First-principles data

Task: estimate the DFT-r2SCAN result for RbTe₂O₆ (R3̄m).
Answer: volumetric mass density 5.21 g/cm^3, formation energy with respect to competing phases -17 meV/atom and cohesive energy Ec 3.75 eV/atom

Q: What does r²SCAN+rVV10 give for K₅O₂Br₃ (Pcca)?
A: The net magnetic moment μ is 0.00 μB per atom.